We ran HSE06 on an Os atom occupying an Al lattice site (Os(Al)) in wurtzite AlN (charge +3, spin 1, about C3v symmetry, nucleus: Al with 4 N at 1.86 to 2.01 Å, 3.23 Å from the atom with the most spin, mean of 3 alike) (remark: the isotropic part lacks core polarization) and found that its isotropic ²⁷Al HFCC is 2.13 MHz and its b(²⁷Al) = (A_∥ − A_iso)/2 is 1.66 MHz.

We ran r2SCAN on chlorine diffusion along the Σ=13 (431)[-111] symmetric tilt boundary of body-centred cubic Mo (remark: this method missed its lab check) and found that its energy of substitutional Cl relative to the lowest-energy Cl configuration there is 0.17 eV, its relative energy of the substitutional Cl–vacancy pair on Mo sites, referenced to the most stable Cl state there is 0.40 eV and its excess energy of interstitial or interstitialcy Cl over the most favorable Cl state there is 0.00 eV.

We ran DD-PBE0 on interstitial H at the (110) twin boundary in monoclinic HfO2 (charge +1, one solute atom per 1.15 nm²) (remark: not checked against measurements; no finite-size charge correction) and found that its E_seg at the most stable site, relative to a bulk HfO2 interstitial site (negative = bound) is -0.26 eV.

We ran RPBE on r²SCAN geometries on dissolved V in Nb4N3 in I4/mmm (rich limits set by the pure elements or spontaneous vacancies, ignoring other compounds) (remark: not checked against measurements) and found that its equilibrium activation energy for diffusion by the interstitial mechanism, relative to its most stable site (Nb-rich limit) is 7.28 eV and its equilibrium activation energy for diffusion by the interstitial mechanism, relative to its most stable site (N-rich limit) is 8.65 eV.

We ran HSE06-D3(BJ)//r²SCAN+rVV10 on the etch step (*O)3SiF + HF(g) + NH3(g) → (*O)2SiF2 + *OH + NH3(g) (HF breaking the Si-O back bond, with NH3 as the proton's relay) on SiO2 (amorphous, free surface OH: 1.4 nm⁻²) (at the Si that starts bonded to F at 1.58, O at 1.63, O at 1.63 and O at 1.65 Å, whose 1.65 Å bond breaks, 1.45 nm² cell) (remark: r2SCAN+rVV10 missed its lab check on barriers; a barrierless path may exist; a higher saddle may lie on the way; one patch of a glass that a learned potential made; one site of one small amorphous model; the saddle covers only a later part of the step; the surface is metastable, as it has a lower form) and found that its activation energy relative to the start of the reaction path is 0.07 eV, its TS energy relative to isolated reactants is -1.29 eV and its overall energy barrier (largest increase from any state to a subsequent one, including desorption) is 0.58 eV.

We ran HSE06 on r²SCAN geometries on an In atom (bonded to 5 O; to 6 O without the defect; 2.28 Å from the defect) at an O vacancy (charge 0; the missing O was bonded to 4 In; nearest metals In at 1.8 Å, In at 2.1 Å, In at 2.3 Å, In at 2.7 Å and Ga at 3.7 Å) in amorphous ternary oxide containing indium and gallium in a mole ratio of 2 to 1 (remark: such values missed their lab check, which had only other elements; a learned potential made the glass) and found that its ¹¹⁵In C_Q is 193 MHz.

We ran optB86b-vdW on parallel bilayer CdI2 with AbC BcA stacking (sites lettered from the bottom, anions in capitals) (remark: not checked against measurements) and found that its interlayer shear mode (SM) frequency for rigid layers is 11.3 1/cm and its interlayer breathing frequency ω_LB in the rigid-layer model is 22.5 1/cm.

We ran CCSD(T)//ωB97X-D3(BJ) on dissociative ionization of gas-phase NbCl4(NCO) by electron impact to give NbCl3(NCO)⁺ + Cl + 2e⁻ (remark: not checked against measurements; some of this molecule's thresholds have a large triples correction) and found that its thermodynamic threshold energy at 0 K is 10.50 eV.

We ran r2SCAN on PdSi in Pnma (MnP-type structure, axes b < a < c, in shear on (001) along [010], other stresses relaxed) and found that its ΔV/V_0 at shear strain γ = 1.4% is 0.0 %, its ΔV/V_0 at shear strain γ = 3.5% is 0.1 %, its ΔV/V_0 at shear strain γ = 7% is 0.2 % and its ΔV/V_0 at shear strain γ = 10.5% is 0.4 %.

We ran r2SCAN on a C interstitial (C(i)) in tetragonal IrO2 in P42/mnm (most stable site, C takes a site of O and pushes that atom out, C next to 1 O, host O displaced off the lattice sites) and found that its q_Bader(C) is 0.54 e and its volume of the C atom's Bader basin is 6.9 Å3.

When an O atom (bonded to 2 In, 1 Ga and 1 Zn at 2.00 to 2.43 Å) in amorphous In-Ga-Zn oxide (In:Ga:Zn = 2:1:2) (defect-free, quenched sample 6) is calculated with r²SCAN with semicore states (remark: such values missed their lab check; a learned potential made the glass), the NQCC C_Q for ¹⁷O is -3.58 MHz.

We ran PBE0-D3(BJ)/SMD//B3LYP-D4 on the solution-phase reaction SiF3(SbH2) + H2O2 → SiF3(OSbH2) + H2O (solvent: water) (undissociated molecules at 1 mol/L in pure water, no explicit solvent) (remark: checked against only a few measurements) and found that its free energy of reaction ΔG_r (T = 25 °C) is -412.7 kJ mol⁻¹.

We ran HSE06 ΔSCF on r²SCAN+rVV10 geometries on a B atom (in BCl2; bonded to 2 Cl, and to 2 O of the surface) of the adsorbed product of the step O-H* + BCl3 → O-BCl2* + HCl on hydroxylated m-ZrO2(-111) at a bridging OH coverage of 4.5 nm⁻² (coverage 0.75 per nm²) (remark: not checked against measurements; the product may have lower forms) and found that its B 1s binding energy shift relative to B bonded to 3 Cl in gas-phase BCl3 is -3.10 eV.

When a Na atom occupying a Cd lattice site (Na(Cd)) in cubic ordered Mg0.75Cd0.25Te in P-43m (an ordered alloy, in the growth that favours it most, with chemical potentials relative to the elements of -1.67 eV for Na and -0.94 eV for Cd) is calculated with r²SCAN+rVV10 with HSE06 band edges + a polaron self-interaction correction (remark: not converged with the cell's size; not checked against measurements), the formation energy E_f of the defect with charge 0 for a Fermi level at the top of the valence band is 1.25 eV.

When the gas-phase dissociation VEt3(OH)⁺ → VEt2(OH)⁺ (rearranged) + C2H5 is calculated with ωB97M-V//ωB97X-D3(BJ) (remark: not checked against measurements), the dissociation energy D_0 is 1.61 eV.

We ran rev-vdW-DF2//r²SCAN+rVV10 on the reaction Ni* + 2 Htfac(g) → Ni vacancy holding 2 H + Ni(tfac)2(g) (tfac = trifluoroacetylacetonate) at a top Ni atom (originally bonded to 5 O) on bare NiO(100) (1.38 nm² cell) (remark: r2SCAN+rVV10 missed its lab check on which materials etch; another spin state is close in energy) and found that its overall reaction energy, normalised to the number of atoms removed is -0.75 eV.

We ran r²SCAN with semicore states on an O atom (bonded to 2 In and 1 Zn at 1.97 to 2.11 Å) in amorphous indium gallium zinc oxide with an atomic ratio of In:Ga:Zn = 2:3:1 (defect-free, quenched sample 7) (remark: such values missed their lab check; a learned potential made the glass) and found that its NQCC C_Q for ¹⁷O is 3.70 MHz.

We ran r²SCAN on HSE06 geometries on the Si–Zn complex (Si(Al)–Zn(Al)) in alpha-Al2O3 in R-3c (charge +1, spin 1/2, about C1 symmetry) and found that its total aluminum spin population is -0.01 electrons, its total oxygen spin population is 0.87 electrons, its total silicon spin population is 0.00 electrons and its total zinc spin population is 0.15 electrons.

We ran rev-vdW-DF2 on an ordered monolayer of the thiol C2H6S (R-SH → RS* + H*, R = ethyl, H* on a surface anion) on pristine GaN(10-10) (4.06 molecules per nm², 2 per cell) (remark: this kind of calculation missed its lab check) and found that its d_SAM (top uncoated-surface atom to top adsorbate atom, excl. H) is 3.5 Å.

We ran HSE06 on r²SCAN geometries on an O atom (bonded to 2 In and 1 Ga; 3.09 Å from the defect) at an O vacancy holding two H (charge +2; as one H on metal and a hydroxyl; the missing O was bonded to 2 In and 1 Ga; nearest metals In at 2.0 Å, In at 2.1 Å, Ga at 2.8 Å, Ga at 3.0 Å and Ga at 3.4 Å) in amorphous indium gallium zinc oxide with an atomic ratio of In:Ga:Zn = 3:2:1 (remark: such values missed their lab check; a learned potential made the glass) and found that its NQCC C_Q for ¹⁷O is 4.96 MHz.

When the etch step CF4(g) → CF3 (near the surface, with no covalent bond to it) + F (on 1 Cu), with the surface's Cu-Cu and Cu-Cu formed (CF4 breaking its C-F bond) on pristine Cu2O(111) (1.24 nm² cell) is calculated with rev-vdW-DF2//r²SCAN+rVV10 (remark: not checked against measurements; the surface is metastable, as it has a lower form), the energy change on adsorption of the intact reactant (negative if bound) is -0.15 eV and the reaction energy ΔE_r (product relative to isolated reactants) is 1.46 eV.

We ran RPBE ΔSCF on r²SCAN+rVV10 geometries on a surface Cu atom (bonded to 8 Cu, and to O of the adsorbate; 0.1 Å above the adsorbate-free surface's top heavy atom; one of 4 alike) beside intact adsorbed O2 on clean Cu(100) (coverage 0.99 per nm²) and found that its Cu 2p3/2 core-level binding energy relative to E_F (calibrated against one experimental peak) is 932.33 eV and its E_B(Cu 2p3/2) − E_B(substrate Cu 2p3/2) is -0.48 eV.

When the Si–vacancy complex (Si(Hf)–V(O)) in hafnon (HfSiO4) (charge 0, atom: O with 2 Si at 1.67 to 1.71 Å and 1 Hf at 2.19 Å, 1.7 Å from the defect) is calculated with r²SCAN ΔSCF (remark: such values missed their lab check), the O 1s core-level shift (CLS) referenced to the ideal bulk crystal is 1.49 eV, the initial-state contribution to the O 1s core-level shift relative to the perfect crystal is 1.14 eV and the final-state term of the O 1s CLS (referenced to the defect-free bulk) is 0.35 eV.

When a surface O atom (bonded to Si, and to Hf of the adsorbate; accepting an H bond from N; 0.1 Å above the adsorbate-free surface's top heavy atom) beside reacted Hf(NEtMe)4 (turned into C12H33HfN4 (with H from the slab, on O)) on β-Si3N4(0001) surface with 6.0 OH and 6.0 NH groups per nm² (coverage 0.67 per nm²) is calculated with r²SCAN+rVV10 (remark: the surface is metastable, as it has a lower form; other products may be lower), the r(O-Si) is 1.62 Å, the O–Hf(ads) bond length is 2.17 Å and the H···A hydrogen-bond length (accepted from N) is 1.85 Å.